First-principles data

Within HSE06 (relaxed in HSE06) + transition-state theory with r2SCAN prefactors, an interstitial H2 molecule in amorphous InGaZnO4 (cooled at 270 K/ps) (mean over sites beside voids) (remark: a learned potential made the glass; not checked against measurements) is found to have a log10(Γ/s⁻¹) for H2 site-to-site hopping via the lowest barrier, q = 0, T = 100 °C of 2.9, a log10(Γ/s⁻¹) for H2 site-to-site hopping via the lowest barrier, q = 0, T = 250 °C of 5.6 and a log10(Γ/s⁻¹) for H2 site-to-site hopping via the lowest barrier, q = 0, T = 400 °C of 7.1.

Within HSE06 (relaxed in HSE06) + transition-state theory with r2SCAN prefactors, an O vacancy holding one H in amorphous In-Ga-Zn oxide (In:Ga:Zn = 4:2:3) (mean over sites) (remark: a learned potential made the glass; not checked against measurements; in r2SCAN it would probably ionise first at some sites) is found to have a log10(k/s⁻¹) for the lowest-barrier M–H → hydroxyl conversion at 100 °C, q = +1 of -1.5, a log10(k/s⁻¹) for the lowest-barrier M–H → hydroxyl conversion at 250 °C, q = +1 of 2.7 and a log10(k/s⁻¹) for the lowest-barrier M–H → hydroxyl conversion at 400 °C, q = +1 of 5.1.

Within r2SCAN + transition-state theory, interstitial H2 in amorphous In-Zn-O (In:Zn = 2:1) (void-adjacent site average) (remark: a learned potential made the glass; not checked against measurements; only 4 of 8 sites gave a value) is found to have a log10 of the lowest-barrier hop's rate per second (charge 0, from one H on metal and a hydroxyl to H2, at 100 °C) of 6.1 and a log10 of the lowest-barrier hop's rate per second (charge 0, from one H on metal and a hydroxyl to H2, at 250 °C) of 8.1.

H interstitial in amorphous In-Zn-O (In:Zn = 1:2) (per-site values, averaged) was studied in HSE06 (relaxed in HSE06) + transition-state theory with r2SCAN prefactors (remark: a learned potential made the glass; not checked against measurements), where its log10 proton hopping rate [s⁻¹], lowest-E_a jump to a neighboring O, charge +1, 100 °C equals 3.5, its log10 proton hopping rate [s⁻¹], lowest-E_a jump to a neighboring O, charge +1, 250 °C equals 6.3 and its log10 proton hopping rate [s⁻¹], lowest-E_a jump to a neighboring O, charge +1, 400 °C equals 7.9.